Computed values

Task: estimate the ωB97X-D3(BJ) result for gaseous WF2Cl3⁺ (singlet, cation of: trichlorodifluorotungsten).
Answer: zero-point energy EZP 0.262 eV, lowest harmonic vibrational wavenumber 91 cm⁻¹ and highest harmonic frequency 745 cm⁻¹

Task: estimate the r2SCAN+rVV10 result for a 3-atom In cluster on the bare m-HfO2(-111) surface (lowest heaped or upright form) (remark: the heaped form may be barely stable, or a saddle).
Answer: shortest In-In bond length in the cluster 2.92 Å, shortest distance to a surface O atom 2.14 Å, overall charge state of the cluster from Bader charge analysis 0.32 e, net Hirshfeld spin moment of the cluster 0.7 Bohr magnetons and cluster adhesion energy referenced to the unrelaxed gas-phase cluster in its supported shape (positive means bound) 2.04 eV

Q: What does r2SCAN with HSE06 band edges + a polaron self-interaction correction give for substitutional tungsten on the titanium site (W_Ti) in tetragonal TiBaO3 [#99] (remark: the perfect host is probably unstable at 0 K)?
A: The zero-phonon transition energy for hole capture by the q = +1 defect is 3.07 eV, the lattice relaxation energy for hole capture by the +1 charge state is 0.57 eV, the ⟨ħω⟩ (h⁺ capture, initial q = +1) is 78 meV, the Huang–Rhys factor (lower bound) for hole capture in the +1 charge state is 7.2, the classical barrier for nonradiative hole capture in charge state +1 is 2.77 eV and the emission linewidth at 300 K for hole capture by the +1 charge state is 0.52 eV.

Q: What does rev-vdW-DF2 give for the splitting of surface-bound CCCC into 2 surface-bound C2 fragments on silicon-terminated NiSi2(111) (remark: not checked against measurements; the surface itself rearranges)?
A: The reaction energy with each species adsorbed separately is 0.35 eV.

Q: What does rev-vdW-DF2 give for the Mo_n cluster (n = 4) adsorbed on a 1T-phase PtSe2 monolayer (lowest form found, unreacted with the surface) (remark: the same calculation in r2SCAN+rVV10 missed its lab check; rests on an intact structure that is metastable against reacting with the surface; the flat form isn't level)?
A: The Eb = [n E_adatom/slab − E_cluster/slab − (n − 1) E_slab]/n is 1.61 eV, the single-atom removal energy, referenced to an isolated adatom on the surface is 2.01 eV, the energy per atom above the bulk-metal reference is 2.83 eV, the Eb = (E_slab + n E_atom − E_cluster/slab)/n is 3.93 eV and the E_frag (2 + 2 atoms, fragments adsorbed) is 2.71 eV.

Q: What does r2SCAN-D4//ωB97X-D3(BJ) give for the product complex of the gas-phase ligand exchange TaF5 + Al(N(CH3)2)3 → Ta(N(CH3)2)F4 + Al(N(CH3)2)2F (singlet) (remark: not checked against measurements)?
A: The enthalpy change from the free reactants at 298 K is -239.7 kJ/mol.

Q: What does PBEsol ΔSCF on r2SCAN+rVV10 geometries give for a Ru atom (in C10H9Ru; bonded to 10 C) of the adsorbed product of the step RuCp2 → C10H9Ru* + H* (RuCp2 dissociates at a C-H bond of a ring) on Ir(111), with a quarter layer of O in fcc hollows (2×2) (coverage 0.98 per nm²) (remark: its lab check passed, but had no case like this; its calibration, in a metal, may not carry over; the product may have lower forms; less sure for a transition metal in a compound)?
A: The BE(Ru 3d5/2) relative to the Fermi edge with single-line experimental calibration is 279.86 eV.

Q: What does LAK give for orthorhombic CdAuSr [#62] (r2SCAN structure, axes b < a < c)?
A: The ballistic-limit conductance per cross-sectional area, current crossing the (111) plane is 0.434 ×10¹⁵ S/m².

Task: estimate the DFT-PBEsol result for the band of the bend of OH bonded to Si (the lower in wavenumber of 2 such; one mode per cell) at the reacting site before the step Mo(CO)6 → Mo(CO)5* + CO on α-cristobalite SiO2(101) with 4.9 single silanols per nm² (1.6 nm² cell) (remark: not checked against measurements).
Answer: infrared band strength per cell for out-of-plane polarisation 69 km/mol

Q: What does one-shot HSE06 on r2SCAN+rVV10 orbitals and geometries give for an unsupported (101) nanosheet comprising 6 cationic layers of t-Hf0.5Zr0.5O2 (P42/nmc) (indexed on a 3.6 × 3.6 × 5.2 Å cell, Hf and Zr in alternate planes, bare, doped with 1 Ge for Hf per 45 Å² cell, dopants in the second cation layer) (remark: not checked against measurements)?
A: The ΔE_sol(Ge) (rutile GeO2 in, monoclinic HfO2 out) is 0.062 eV per Ge.

Task: estimate the rev-vdW-DF2//r2SCAN+rVV10 result for tetrakis(dimethylamido)hafnium adsorbed on a full inhibitor layer of ethanol (bound by EtOH → C2H5O* + ½ H2; 5.4 per nm²), less one molecule per cell, on clean Co(0001) surface (1.47 nm² cell) (remark: not checked against measurements; the reference layer relaxed to a lower form).
Answer: molecular ΔE_ads (negative for binding) -0.55 eV

Q: What does r2SCAN+rVV10//rev-vdW-DF2 give for the dissociation of adsorbed MoO(OH)Cl2 into adsorbed MoOCl2 and OH on Si-terminated hexagonal MoSi2(10-11) (remark: the same calculation in rev-vdW-DF2 missed its lab check)?
A: The forward activation barrier from the adsorbed reactant is 0.55 eV.

Task: estimate the DFT (LDA) result for La-doped monoclinic Hf0.5Zr0.5O2 (P21/c) with La on 18.8% of cation sites and charge-compensating vacancies on 4.69% of O sites (stress-free, one quasi-random Hf13Zr13La6O61 cell) (remark: not checked against measurements).
Answer: min(apc, bpc, cpc) 5.184 Å, intermediate pseudocubic lattice constant 5.211 Å and longest pseudocubic axis 5.316 Å

Q: What does PBEsol + Boltzmann transport with a constant mean free path give for orthorhombic InPdCa [#62] (r2SCAN structure, axes b < a < c) (remark: the same calculation in r2SCAN missed its lab check; a component's sign depends on the scattering that is assumed; so anisotropic that a polycrystal's value can lie far from the mean)?
A: The ordinary Hall coefficient for B ∥ a and ωcτ ≪ 1 at 295 K (RH < 0 for electrons) is 3.55 ×10⁻¹⁰ m³/C, the ordinary RH (B ∥ b, B → 0, 295 K) is -0.259 ×10⁻¹⁰ m³/C, the normal Hall coefficient at 295 K in a weak magnetic field parallel to c (negative for n-type conduction) is 2.33 ×10⁻¹⁰ m³/C and the ordinary RH at 295 K (low-field limit, directional average, negative if electron-like) is 1.87 ×10⁻¹⁰ m³/C.

Q: What does PBEsol ΔSCF on r2SCAN+rVV10 geometries give for a surface Zn atom (bonded to 4 O, and to N of the adsorbate; 0.7 Å below the adsorbate-free surface's top heavy atom) beside the adsorbed product of the step O-H* + Sn(NMe2)4 → O-Sn(NMe2)3* + HNMe2 on hydroxylated wurtzite ZnO(0001) surface with 5.6 OH per nm² in bridge sites (coverage 0.92 per nm²) (remark: its lab check passed, but had no case like this; the slab has an unscreened polarization field; the slab's own field lowers the top's lines by roughly 0.2 eV against the substrate's; the product may have lower forms)?
A: The binding energy offset of the zinc 2p3/2 photoemission peak from the substrate's own peak is -0.03 eV.

Q: What does HSE06 on r2SCAN+rVV10 geometries give for monoclinic (P21/c) ZrO2 with Si on 6.25% of the cation sites, with the dopants filling adjacent cation planes in turn, normal to the polar phase's b axis (stress-free, Zr30Si2O64 cell) (remark: not checked against measurements; the monoclinic phase is strongly distorted)?
A: The energy referenced to the polar Pca21 structure is -66.3 meV per formula unit.

Q: What does r2SCAN+rVV10 give for an antipolar Pbca ZrO2 (001) slab in vacuum (2 cation layers) (indexed on a 10.1 × 5.3 × 5.1 Å cell, bare) (remark: not checked against measurements; the film left that phase as it relaxed, and what it became depends on the search)?
A: The separation of cation layers 1 and 2 (layer 1 outermost, mean of the two faces) is 2.757 Å.

Q: What does PBE0-D3(BJ) give for the gas-phase reaction TaCl5(OH2) → TaCl5 + H2O?
A: The length of the Ta-O bond to the dissociating ligand before dissociation is 2.296 Å, the total WMBO to the leaving ligand is 0.29, the relaxed force constant of the bond that breaks is 80 N/m, the sum of Bader atomic charges over the leaving ligand in the reactant is 0.06 e and the De (frozen fragment geometries) is 104 kJ/mol.

Q: What does LAK + Landauer transport give for the Σ31 (651)[-111] symmetric tilt grain boundary in bcc W (remark: the same calculation in r2SCAN missed its lab check)?
A: The RA product is 1.36 fΩ m², the average reflection probability R is 49.1 % and the area-normalized Landauer conductance is 0.3614 ×10¹⁵ S/m².

Q: What does DFT (r2SCAN) give for Ba-doped tetragonal (P42/nmc) ZrO2 with Ba on 3.12% of cation sites and compensating vacancies on 1.56% of O sites (clamped to the polar phase's (111) plane at -3% biaxial strain, in its own lowest orientation, one quasi-random Zr31BaO63 cell) (remark: not checked against measurements; the tetragonal cell is distorted, and is tetragonal only on average)?
A: The ⟨ε∞⟩ is 4.88.

Task: estimate the r2SCAN+rVV10 result for Si-doped polar orthorhombic (Pca2_1) Hf0.5Zr0.5O2 with Si on 6.25% of the cation sites and uncompensated vacancies on 3.12% of the O sites (stress-free, one quasi-random Hf15Zr15Si2O62 cell) (remark: the polar phase is strongly distorted).
Answer: average effective coordination number of Si 3.9, average bond length lav of Si 1.759 Å, average effective coordination number of Hf 6.3, average bond length lav of Hf 2.113 Å, average effective coordination number of Zr 6.4 and average bond length lav of Zr 2.137 Å

Q: What does DFT-PBEsol give for atomic site-swapping disorder in tetragonal Mo5Si3 [#140] (long-range order parameter 0.76, where 1 is ordered and 0 random)?
A: The d_min(Si–Si) is 2.33 Å, the closest Si···Mo contact is 2.39 Å and the d_min(Mo–Mo) is 2.38 Å.

Task: estimate the transition-state theory on RPBE with r2SCAN+rVV10's prefactor result for a nitrogen adatom on silver (111) (remark: the same calculation in r2SCAN+rVV10 missed its lab check on barriers).
Answer: Γ_hop per path in the easiest direction at 25 °C 1.4e+08 s⁻¹, Γ_hop per path in the easiest direction at 100 °C 1.3e+09 s⁻¹, Γ_hop per path in the easiest direction at 250 °C 1.6e+10 s⁻¹ and Γ_hop per path in the easiest direction at 400 °C 6.7e+10 s⁻¹

Q: What does PBE0-D3(BJ)//ωB97X-D3(BJ) give for gaseous BHEt (name: ethylhydridoboron) (remark: not checked against measurements; a ground state's spin is unsure)?
A: The EA_ad is 0.02 eV and the vertical electron detachment energy of the anion is 0.26 eV.